amorphous HfO2 with 6.7 OH per nm², reaction C3H7Cl2OSi* + H* → C3H8Cl2OSi at a full inhibitor layer of trichloro(propyl)silane (bound by Si(nPr)Cl3 + H* → SiC3H7Cl2* + HCl; 2.5 per nm²), 1.19 nm² cell
functional: transition-state theory on rev-vdW-DF2//r²SCAN+rVV10
remark: r2SCAN+rVV10 missed its lab check on layers' densities and losses; one patch of a glass that a learned potential made
Arrhenius E_a of the forward reaction at 250 °C: 1.00 eV
common logarithm of the forward-reaction rate coefficient in s⁻¹ at 250 °C: 3.0
log10 k_r (reverse reaction, k_r in s⁻¹) at 250 °C: 12.9
E_a,des of the gaseous product at 250 °C (Arrhenius): 1.22 eV
250 °C desorption rate constant of the gaseous product, as log10(k/s⁻¹): 7.1

amorphous Al2O3 with 7.2 OH per 100 Å² of surface, reaction C10H23OSi* + H* → C10H24OSi at a full inhibitor layer of (dimethylamino)dimethyl(octyl)silane (bound by SiMe2(nOct)(NMe2) + H* → SiC10H23* + C2H7N; 2.7 per nm²), 1.11 nm² cell
functional: transition-state theory on r²SCAN+rVV10
remark: this method missed its lab check on layers' densities and losses; crowded by its periodic images; one patch of a glass that a learned potential made; the slab has a lower form
Arrhenius E_a of the forward reaction at 250 °C: 0.29 eV
log10 A_fwd (pre-exponential in s⁻¹, T = 250 °C): 13.0
common logarithm of the forward-reaction rate coefficient in s⁻¹ at 250 °C: 10.2
log10 k_r (reverse reaction, k_r in s⁻¹) at 250 °C: 12.3

bare W(110), reaction C6H13S* → C6H13* + S* at a full inhibitor layer of hexanethiol (bound by HexSH → C6H13S* + ½ H2; 6.1 per nm²), 1.48 nm² cell
functional: transition-state theory on r²SCAN+rVV10
remark: this method missed its lab check on layers' densities and losses; the reference surface relaxed to a lower form
Arrhenius E_a of the forward reaction at 250 °C: 0.48 eV
log10 A_fwd (pre-exponential in s⁻¹, T = 250 °C): 13.1
common logarithm of the forward-reaction rate coefficient in s⁻¹ at 250 °C: 8.5
log₁₀ of the forward reaction rate per surface site (s⁻¹) at 250 °C, back reaction ignored: 8.5

β-Si3N4(0001) surface with OH and NH densities of 6.0 and 6.0 nm⁻², respectively, reaction C4H12NOSi* + H* → C4H13NOSi at a full inhibitor layer of bis(dimethylamino)dimethylsilane (bound by SiMe2(NMe2)2 + H* → SiC4H12N* + C2H7N; 2.0 per nm²), 1.50 nm² cell
functional: transition-state theory on r²SCAN+rVV10
remark: this method missed its lab check on layers' densities and losses; the products lie above the transition state; the slab has a lower form
Arrhenius E_a of the forward reaction at 250 °C: 2.63 eV
log10 A_fwd (pre-exponential in s⁻¹, T = 250 °C): 11.2
common logarithm of the forward-reaction rate coefficient in s⁻¹ at 250 °C: -14.2

amorphous SiO2 with 4.1 OH per 100 Å² of surface, reaction C5H13O2Si* + H* → C3H8 + C2H6O2Si* at a full inhibitor layer of trimethoxy(propyl)silane (bound by Si(nPr)(OMe)3 + H* → SiC5H13O2* + CH4O; 2.8 per nm²), 1.45 nm² cell
functional: transition-state theory on ωB97M-V//r²SCAN+rVV10
remark: r2SCAN+rVV10 missed its lab check on layers' densities and losses; a higher saddle may lie on the way; one patch of a glass that a learned potential made; the slab has a lower form
Arrhenius E_a of the forward reaction at 250 °C: 2.68 eV
common logarithm of the forward-reaction rate coefficient in s⁻¹ at 250 °C: -13.3
log10 k_r (reverse reaction, k_r in s⁻¹) at 250 °C: -22.0